Simulation summary

tetragonal IrNi in I4_1/amd / DFT-HSE06 / density of states within about 0.2 eV of the Fermi level 0.712 states/eV per atom / mean Fermi velocity 4.653 10⁵ m/s / shear modulus (Hill average) 142.4 GPa / Young's modulus (Hill average) 370.6 GPa / elastic constant C11 423.7 GPa / elastic constant C12 275.9 GPa
monoclinic SnBi4S7 in Cm, uniaxial strain ε = -1.5% along [100] / B3PW91 / calculated band gap 1.33 eV
trigonal La2Co2ZnCd in P-3m1 / r²SCAN+rVV10 (remark: doubtful: a missing or small moment may come from starting with too little spin, or none) / volume 21.4 Å³/atom
trigonal Sr3MgFe2O9 in P3m1 / PET-OMat-S (machine-learned potential) / elastic constant C44 64.65 GPa / Poisson's ratio (Hill average) 0.243 / longitudinal speed of sound in a polycrystal 6.231 km/s / transverse speed of sound in a polycrystal 3.629 km/s / elastic Debye temperature 523.0 K